Ga3B4N4P3 (R3m), lattice fixed to that of Al3B4N4P3 by r2SCAN+rVV10 -> density of states within about 0.4 eV of the Fermi level 0.094 states/eV per atom
Sc4BiSe3 (Fmmm) by MS-PBEl -> density of states within about 0.4 eV of the Fermi level 0.560 states/eV per atom
WMo4Si3 (I4/mcm), [100]–[001] shear strain: +2.25% by LAK -> density of states within about 0.4 eV of the Fermi level 0.591 states/eV per atom
YRu3AlSn (P6_3/mmc), biaxially strained by +3.6% in the (0001) plane, cell otherwise fixed by HSE06 hybrid DFT -> density of states within about 0.4 eV of the Fermi level 0.660 states/eV per atom